c-In2O3, complex of an indium vacancy and a hydrogen interstitial
functional: HSE06 hybrid DFT
remark: the host may rearrange around v_In–H_i(+2); the host may rearrange around v_In(+1)
association energy (isolated defects minus complex) for V_In^1+ + H_i^1+ ⇌ (V_In–H_i)^2+: 1.03 eV